DFT results

* Na2LiCrF6 (Fm-3m, No. 225): r2SCAN meta-GGA calculated k-mesh bandgap (can be wider than the actual bandgap, values under 0.1 eV given as 0) 3.41 eV